First-principles data

According to rev-vdW-DF2, N2H4 adsorbed on Rh(211) precovered with 5.6 Cl per nm² (1.07 nm² cell) has a shortest bond from adsorbate N to surface Rh of 2.13 Å, a longest N-H bond length within the adsorbate of 1.04 Å and a N-N bond length within the adsorbate of 1.47 Å.